Computed values

According to PBE+D3(BJ), S3SeVW (P3m1) has a magnetization M of 0.1 μB/atom. At the PBEsol level, Bi2O6RuSc (R3) shows a magnetization M of 0.1 μB/atom. At the PBEsol level, Co8Mo2NbTa (P3m1) (+2% [1-100] uniaxial strain, lateral dimensions fixed) (remark: doubtful) shows a magnetization M of 0.2 μB/atom. According to MS2, Mn3Pd3AsP2 (P-6) has a magnetization M of 1.2 μB/atom. According to PW91, Co7Mo4Ta2 (R3m) has a magnetization M of 0.1 μB/atom. Experimentally, YCo4B (P6/mmm) has a saturation moment per atom of 0.442 μB (CeCo4B type, 4.2 K). At the optB88-vdW level, YCo4B (P6/mmm) shows a magnetization M of 0.6 μB/atom. At the PBE level, AlFe3SiY (P63/mmc) shows a magnetization M of 0.7 μB/atom. According to r²SCAN, a two-dimensional crystal of ordered VS1.5Se0.5 (in-plane ε_xx = ε_yy = +2%) has a magnetization M of 0.3 μB/atom. At the TPSS level, HfMoO8Ti2 (Cmmm) shows a magnetization M of 0.2 μB/atom. According to LDA, a two-dimensional crystal of CrNbTe4 has a magnetization M of 0.4 μB/atom. At the r²SCAN level, CoMgO2 (Cm) shows a magnetization M of 0.0 μB/atom. At the PBE+U level, Fe2Ge4O14Pd3 (P321) shows a magnetization M of 0.2 μB/atom. At the PBE level, AuCoPtSn (F-43m) shows a magnetization M of 0.4 μB/atom. At the PBE+U level, Na2Ni3VO8 (Pc) shows a magnetization M of 0.2 μB/atom. At the PBE level, CoGa2Pd4 (Pnma) shows a magnetization M of 0.0 μB/atom. At the LDA level, Mn2CoO3 (Immm) (-1.6% biaxial strain in the (001) plane) shows a magnetization M of 1.9 μB/atom. According to MS2, YbReMnSb2 (P3m1) (remark: 4f moments left out) has a magnetization M of 0.6 μB/atom. According to WC, MoTiTe4 (P4/mmm) (-0.75% biaxial strain in the (001) plane) has a magnetization M of 0.4 μB/atom. At the PBE level, a two-dimensional crystal of S4Se2Ti2V shows a magnetization M of 0.1 μB/atom. According to r²SCAN, Al7Co3Ti6 (Pmm2) (10 GPa) has a magnetization M of 0.2 μB/atom. At the PBE+U level, CdCl4Cu (I-4) shows a magnetization M of 0.2 μB/atom. According to LDA, GaMnY (P4/nmm) has a magnetization M of 0.8 μB/atom. According to AM05, AlMn3 (Pm-3n) has a magnetization M of 0.2 μB/atom. At the PBE level, MnGa2SiO6 (P-6m2) (on the lattice of MnGa2GeO6) shows a magnetization M of 0.5 μB/atom.